{"compound": "SrCuGaN", "space_group": "P4/nmm, #129", "method": "r²SCAN", "phonon-limited in-plane resistivity ρ_ab at 300 K [μΩ·cm]": 18.99, "300 K lattice-scattering resistivity along c [μΩ·cm]": 189.7, "electron-phonon coupling strength λ": 0.475, "electron mean free path at 300 K [nm]": 8.525}
{"compound": "ordered Ta0.5Nb0.5Mo2", "space_group": "P-3m1, #164", "method": "r²SCAN", "phonon-limited in-plane resistivity ρ_ab at 300 K [μΩ·cm]": 4.835, "300 K lattice-scattering resistivity along c [μΩ·cm]": 4.888, "electron-phonon coupling strength λ": 0.261, "electron mean free path at 300 K [nm]": 17.23}
{"compound": "niobium hemicarbide", "space_group": "P-31m, #162", "system": "constrained to the W2C lattice", "method": "PBEsol", "phonon-limited in-plane resistivity ρ_ab at 300 K [μΩ·cm]": 30.05, "300 K lattice-scattering resistivity along c [μΩ·cm]": 23.57, "electron-phonon coupling strength λ": 0.280, "electron mean free path at 300 K [nm]": 7.416, "lab value": "unstrained Nb2C (hcp, P63/mmc): resistivity = 65 μΩ cm (298 K)"}
{"compound": "V4GaAlN2", "space_group": "P-6m2, #187", "method": "r²SCAN", "phonon-limited in-plane resistivity ρ_ab at 300 K [μΩ·cm]": 23.14, "300 K lattice-scattering resistivity along c [μΩ·cm]": 62.59, "electron-phonon coupling strength λ": 0.520, "electron mean free path at 300 K [nm]": 4.230}
{"compound": "Au3Ag", "space_group": "I4/mmm, #139", "method": "r²SCAN", "phonon-limited in-plane resistivity ρ_ab at 300 K [μΩ·cm]": 3.440, "300 K lattice-scattering resistivity along c [μΩ·cm]": 3.226, "electron-phonon coupling strength λ": 0.204, "electron mean free path at 300 K [nm]": 29.07}
{"compound": "Hf2SnAs3", "space_group": "P-4m2, #115", "method": "r²SCAN", "phonon-limited in-plane resistivity ρ_ab at 300 K [μΩ·cm]": 25.61, "300 K lattice-scattering resistivity along c [μΩ·cm]": 117.1, "electron-phonon coupling strength λ": 0.561, "electron mean free path at 300 K [nm]": 6.529}
{"compound": "Ti2VPt", "space_group": "P4/mmm, #123", "method": "r²SCAN", "phonon-limited in-plane resistivity ρ_ab at 300 K [μΩ·cm]": 17.63, "300 K lattice-scattering resistivity along c [μΩ·cm]": 34.33, "electron-phonon coupling strength λ": 0.490, "electron mean free path at 300 K [nm]": 4.427}
{"compound": "Ca2YCu3", "space_group": "P4/mmm, #123", "system": "constrained to the Ca2YZn3 lattice", "method": "PBEsol", "phonon-limited in-plane resistivity ρ_ab at 300 K [μΩ·cm]": 23.98, "300 K lattice-scattering resistivity along c [μΩ·cm]": 42.08, "electron-phonon coupling strength λ": 0.518, "electron mean free path at 300 K [nm]": 4.438}
{"compound": "Ta5ZrCN2", "space_group": "P3m1, #156", "method": "r²SCAN", "phonon-limited in-plane resistivity ρ_ab at 300 K [μΩ·cm]": 25.27, "300 K lattice-scattering resistivity along c [μΩ·cm]": 15.49, "electron-phonon coupling strength λ": 0.409, "electron mean free path at 300 K [nm]": 7.696}
{"compound": "TiTa2WN4", "space_group": "P3m1, #156", "method": "PBEsol", "remark": "doubtful", "phonon-limited in-plane resistivity ρ_ab at 300 K [μΩ·cm]": 40.15, "300 K lattice-scattering resistivity along c [μΩ·cm]": 365.6, "electron-phonon coupling strength λ": 0.180, "electron mean free path at 300 K [nm]": 8.028}
{"compound": "TaAu", "space_group": "P4/nmm, #129", "system": "superlattice period 4 + 4", "method": "PBEsol", "phonon-limited in-plane resistivity ρ_ab at 300 K [μΩ·cm]": 22.49, "300 K lattice-scattering resistivity along c [μΩ·cm]": 34.40, "electron-phonon coupling strength λ": 0.390, "electron mean free path at 300 K [nm]": 5.766}
{"compound": "Mg5Cu", "space_group": "P-62m, #189", "method": "PBEsol", "phonon-limited in-plane resistivity ρ_ab at 300 K [μΩ·cm]": 7.158, "300 K lattice-scattering resistivity along c [μΩ·cm]": 5.148, "electron-phonon coupling strength λ": 0.233, "electron mean free path at 300 K [nm]": 21.83}